- luzonite Ga$_{0.75}$Al$_{0.25}$As (space group P$\bar{4}$3m), potassium-on-gallium substitution, atomically ordered alloy, growth limit most favourable to defect formation, potassium and gallium chemical potentials of -1.08 and -0.71 eV, respectively, measured from the elements: r²SCAN with HSE06 band edges (remark: not converged with the cell's size; not checked against measurements) defect formation enthalpy with the Fermi energy at midgap 3.50 eV
- orthorhombic PbZrO$_3$, ruthenium at an interstitial site, Δμ$_i$ = 0 for all elements, relative to the elemental phases: hybrid DFT (HSE06) (remark: a lower state may be missing; a hybrid suits this metal reservoir poorly; not checked against measurements) defect formation enthalpy with the Fermi energy at midgap 1.95 eV, ground-state defect charge for E$_F$ − E$_V$ = E$_g$/2 2 e, defect formation energy ΔH$_D$,q (q = +4, E$_F$ = E$_V$) -4.70 eV, defect formation energy ΔH$_D$,q (q = +3, E$_F$ = E$_V$) -3.49 eV, defect formation energy ΔH$_D$,q (q = +2, E$_F$ = E$_V$) -1.98 eV, defect formation energy ΔH$_D$,q (q = +1, E$_F$ = E$_V$) 0.11 eV